First-principles data

CaCr2O2(PO4)2 [Fddd] by r²SCAN+U -> calculated bandgap 0.00 eV
Sr₃SbP [Pnma] by r²SCAN+rVV10 -> calculated bandgap 1.43 eV